Simulation summary

A neutral Ir vacancy (8-fold site) in Hf4FeIr3 in I4/mmm (32-atom cell) was studied in r2SCAN (remark: doubtful), where its total magnetization of the cell equals 5.02 μ_B.

Within vdW-DF2, Na substituting for Ca in CaMnF6 in Fm-3m (1 in 4) is found to have a total magnetization of the cell of 11 μ_B and a maximum site-projected spin moment of 2.635 μ_B.

A vanadium dopant on a Cr site (site 2 of 2) in TiCrN2 in P-3m1, #164 (on 1 of 12 sublattice sites) was studied in HSE06 (remark: not the ground state; doubtful), where its total magnetization of the cell equals 27.8 μ_B and its maximum site-projected spin moment equals 2.816 μ_B.

Within BEEF-vdW, N substituting for O (next to 1 Mg, 2 Sn and 1 Zn) in MgZn3Sn2O8 in C2/m (1 in 16) is found to have a total magnetization of the cell of 0.999 μ_B and a maximum site-projected spin moment of 0.529 μ_B.